{"formula": "HgSSe₃TeZn₄", "sg": "#6", "xc": "PBE0", "remark": "doubtful: it includes the strain energy of another functional's geometry", "enthalpy of mixing ΔH_mix from the R3m end members HgZn₄Se₄Te and HgZn₄S₄Te [meV per atom]": 5.820}